With rev-vdW-DF2, we obtain for the CH3CH2C(O)CHCHCHC + O → CH3CH2C(O)CHCCHC + OH reaction with all species adsorbed on Ru(0001) (remark: this method missed its lab check) an activation energy Ea (reference: reactants adsorbed separately) of 1.54 eV.